Q: What does MACE-MPA-0+D3(BJ) (machine-learned potential) give for the (110) face of niobium nitride (NbN) (space group I41md) (film thickness 6.1 Å)?
A: The surface energy is 3.36 J/m².

Task: estimate the HSE06 result for a neutral germanium-on-tantalum antisite defect in tantalum vanadium germanide (Ta4VGe3) (space group C2/c) (pure-element reservoirs, 32-atom supercell) (remark: doubtful: it includes the strain energy of another functional's geometry).
Answer: formation energy 2.18 eV

Q: What does LDA give for a sheet of CdBr2 (space group P63mc) (2 layers)?
A: The calculated band gap is 2.96 eV.
Experimentally, bulk CdBr2 (R-3m) has a band gap of 4.47 eV.

Q: What does r²SCAN give for Hf8C4N (space group R-3m)?
A: The density of states within about 0.4 eV of the Fermi level is 0.338 states/eV per atom.

Task: estimate the PBEsol+SOC result for ruthenium substituting for tantalum in rhombohedral double perovskite TaBiBa2O6 (substituted fraction x = 1/4).
Answer: net spin moment of the cell 2.986 μB, largest spin moment on one atom 1.942 μB and largest orbital moment on one atom, in size 0.023 μB

Q: What does HSE06 give for sodium lanthanum titanium oxide (NaLaTiO4) (space group P4/nmm)?
A: The lattice constant a is 3.749 Å, the lattice constant c is 13.10 Å, the density is 4.937 g/cm³, the mean distance to the nearest neighbour is 2.050 Å and the shortest distance between two atoms is 1.728 Å.
As measured, it has a = 3.8 Å.

Task: estimate the r²SCAN+D3(BJ)-ATM result for Pd4Au3 (space group Immm) (remark: doubtful: it includes the strain energy of another functional's geometry).
Answer: formation energy -0.09 eV per atom

Task: estimate the r²SCAN+rVV10 result for the LiC2HO2(010) surface (space group P-1) (film thickness 14.1 Å).
Answer: ionization energy 6.61 eV

Task: estimate the HSE06 result for hafnium substituting for titanium in intermetallic ZrTiMoIr (space group F-43m) (substituted fraction x = 1/8).
Answer: substitution energy 0.10 eV

Q: What does TM give for chlorine substituting for carbon in Nb2CN (space group P-6m2) (substituted fraction x = 1/8)?
A: The density of states within about 0.4 eV of the Fermi level is 0.364 states/eV per atom.

Task: estimate the PBEsol result for K substituting for Ba in BaPdAlSi2 (space group I-4m2) (1 in 5).
Answer: density of states within about 0.4 eV of the Fermi level 0.289 states/eV per atom

Task: estimate the PET-OMat-S (machine-learned potential) result for tellurium substituting for bromine (site 1 of 2) in thallium rhenium bromide (Tl2ReBr6) (space group C2/m) (substituted fraction x = 1/24) (remark: not the ground state; doubtful: it includes the strain energy of another functional's geometry).
Answer: substitution energy 1.63 eV